Calculated properties

## Br4 F4 K1 Rb3 [Amm2]
optB88-vdW results
cell volume per atom: 26 Å^3/atom

## LuAlB2O6 [R-3]
PBEsol results
remark: without LO-TO splitting
highest phonon wavenumber at q = 0 (without LO–TO splitting): 1246 cm^-1